First-principles data

Compound; Space group; Theory; Remark; Net moment [μB/atom]
fluorite-type RaF2; -; r2SCAN meta-GGA; -; 0.00
ordered Zr0.5Ti1.5C; R-3m; r2SCAN meta-GGA; -; 0.00
Sb3AsTe3; R3m; r2SCAN meta-GGA; -; 0.00
Bi2WO6; C2/m; r2SCAN meta-GGA; -; 0.00
HfZrSeS5; Pm; r²SCAN+rVV10; -; 0.00
Mg7Al22O40; Cm; r2SCAN meta-GGA; -; 0.00
NiSbAs; P213; r2SCAN meta-GGA; -; 0.00
Lu5Pt4; Pnma; r2SCAN meta-GGA; -; 0.00
HgAs2O6; P-31m; r2SCAN meta-GGA; -; 0.00
Th3NiSi2; Pnma; r2SCAN meta-GGA; the magnetic order is undecided; 0.05
LaB3O6; C2/c; HSE06 hybrid DFT; -; 0.00
Sr3BiO6; R-3; r2SCAN meta-GGA; -; 0.10
BaZn(CO3)2; R-3; r²SCAN+rVV10; -; 0.00
InSiSe3; P-31m; HSE06 hybrid DFT; -; 0.00
Ca(SH)2; Pnnm; r2SCAN meta-GGA; -; 0.00
Zr2Ni17; R-3m; r2SCAN meta-GGA; -; 0.38
Ga2S3; R-3c; HSE06 hybrid DFT; -; 0.00
SiBrCl2; C2/m; rev-vdW-DF2; -; 0.00
AgCu3V4O12; Im-3; r2SCAN meta-GGA; -; 0.00
BiScTe3; R3m; r²SCAN+D4; -; 0.00
Hg2Cd3SeS4; I-4m2; r2SCAN meta-GGA; -; 0.00
BaPtF6; R-3; r2SCAN meta-GGA; -; 0.00
AlAsO4·H2O; P-1; r2SCAN meta-GGA; -; 0.00
Mn6AlGe; C2/m; r2SCAN meta-GGA; -; 0.00
BaCo2Ge2; I4/mmm; DFT (PBEsol); -; 0.00
FeB-type ThSi; -; DFT (PBEsol); -; 0.00
LiZrVO4; Imma; r²SCAN+U+rVV10; -; 0.00
half-Heusler YPdSb; -; r²SCAN+rVV10; -; 0.00
HfVSi; I4/mmm; r2SCAN meta-GGA; the magnetic order is undecided; 0.00
K4MnF6; R-3c; r²SCAN+U; the magnetic order is undecided; 0.45
half-Heusler TiPdGe; -; HSE06 hybrid DFT; -; 0.00
RuP3; P-1; r2SCAN meta-GGA; -; 0.00